DFT-r2SCAN run on Hf₂Pt₆Ta(1 1 0) surface [No. 63] finished: surface energy γ = 1.92 J/m²
DFT-HSE06 run on ZnAs [Pbca] finished: magnetization M = 0.00 Bohr magnetons per atom
Boltzmann equation in r2SCAN+rVV10 run on Ag₂GeMgTe₄ [No. 166] finished: average relative linewidth ⟨Γ/ω⟩ at room temperature from the r2SCAN phonon Boltzmann equation = 8.21 %
DFT-r2SCAN run on AgLiSc₂ [No. 216] finished: shear modulus = 24 GPa, Young's modulus E = 62 GPa
perturbation theory (r2SCAN) run on KPb4LaSe6 [I41/amd], temperature: 600, bands: hse06, carriers: holes, doping: 19 finished: high-frequency dielectric constant used as input to AMSET = 11.4
r2SCAN with the gap of HSE06, with independent particles run on CuPSi [No. 160] finished: largest principal refractive index at 1550 nm = 3.26
r2SCAN+rVV10 run on Al₃F₁₂MgNO(1 1 0) surface [No. 8] finished: surface energy γ = 0.65 J/m²
r2SCAN+U run on O₃PbV [No. 11] finished: formation energy = -2.08 eV/atom
DFT-r2SCAN run on Fe3Co4 [R-3] finished: volume per atom = 11.3 Å³/atom
DFT-r2SCAN run on Ni2RhIr2 [Cmcm], (001) surface finished: work function Φ = 5.25 eV
DFT-PBEsol run on C₃Sr₂ [No. 220] finished: bulk modulus B0 = 61 GPa
r2SCAN+rVV10 run on SbNOF6 [P21] finished: calculated density = 3.64 g/cm3, energy above the lowest-energy combination of other phases = -59 meV per atom, atomisation energy per atom = 3.67 eV/atom
DFT-r2SCAN run on Mg3In2GaAs3Se3 [Pm] finished: formation energy = -0.89 eV/atom
DFT-r2SCAN run on C₃Nb₂Ti(1 3 0) surface [No. 71] finished: work function Φ = 3.63 eV
DFT-HSE06 run on barium digermanate [No. 64] finished: calculated minimum vertical gap between the valence and conduction bands = 3.91 eV, calculated electronic band gap Eg with SOC included = 3.91 eV
DFT-HSE06 run on Al₂O₉Rh₄ [No. 150] finished: formation energy = -1.60 eV/atom
AMSET without the carriers' screening of phonons (r2SCAN's bands fitted to HSE06's, with spin-orbit coupling) run on AuGaTe₄Zn₂ [No. 121], temperature: 600, bands: hse06, carriers: holes, doping: 19 finished: p-type Seebeck coefficient S (10¹⁹ cm⁻³, 600 K, AMSET) = 350 uV/K, maximum p-type power factor at 600 K from AMSET = 19.6 μW/(cm K²), maximum p-type power factor along the best axis at 600 K from AMSET = 20.1 μW/(cm K²), AMSET p-type PF_best/PF_worst at 600 K and the optimal doping for the best axis = 1.1, peak p-type ZT at 600 K with an assumed lattice thermal conductivity = 0.73
r2SCAN+rVV10 run on trifluorosulfonium tetrafluoroborate(1 1 0) surface [No. 23] finished: surface energy γ = 0.04 J/m²
r2SCAN+rVV10 run on Na2InAlTe4 [I-4] finished: calculated density = 4.14 g/cm3, energy above the lowest-energy combination of other phases = 14 meV per atom, atomisation energy per atom = 3.09 eV/atom
DFT-r2SCAN run on Y3AlN2 [P63/mmc] finished: root-mean-square band velocity at EF = 5.16 10⁵ m/s, plasma frequency along the a axis = 4.40 eV, ωp,b = 4.40 eV, ωp,c = 1.20 eV
phonons alone in r2SCAN, at 300 K run on Be₂C₃Zr₂ [No. 166] finished: electron λ_mfp (300 K, r2SCAN) = 21.0 nm
the Bethe-Salpeter equation (on r2SCAN's bands, from G0W0's gap) run on ordered Hf₀.₂₅Ti₀.₇₅O₂ [No. 2] finished: calculated first bright exciton energy (based on the G0W0 gap) = 3.72 eV
G0W0 with spin-orbit coupling run on BiPSe₃ [No. 161] finished: calculated Eg = 0.95 eV
DFT-r2SCAN run on AlV₃Zr₂(10-10) surface [No. 194] finished: surface energy γ = 1.89 J/m²
DFT-r2SCAN run on Ir₂MgSb₂Sc₂(0 0 1) surface [No. 115] (remark: may be polar) finished: surface energy γ = 1.10 J/m²
r2SCAN, of the electrons alone, at long wavelengths run on In₃S₄Se₂Tl₃ [No. 12] finished: Δn = 0.402, refractive index (RI) = 3.079
r2SCAN+rVV10 run on KP₂PdRb [No. 63] finished: calculated density = 3.55 g/cm3, energy above the lowest-energy combination of other phases = 27 meV per atom, atomisation energy per atom = 3.27 eV/atom
r2SCAN+rVV10 run on Cs₂Te₃Ti [No. 63] finished: bulk modulus B0 = 18 GPa
r2SCAN+D4 run on Bi2Sb2Te3 [R-3m] finished: calculated density = 7.36 g/cm3, energy above the lowest-energy combination of other phases = 98 meV per atom, density of states at the Fermi energy = 0.034 per eV per atom
r2SCAN+rVV10 run on AsCsTe(1 1 1) surface [No. 114] (remark: perhaps lowered by a distortion) finished: surface energy γ = 0.26 J/m²
r2SCANh run on ordered Zr₀.₅Ti₀.₅Ta₂O₄N₂ [No. 2] finished: magnetization M = 0.00 Bohr magnetons per atom
DFT-r2SCAN run on Ag₃Mn [No. 123] finished: formation energy = 0.03 eV/atom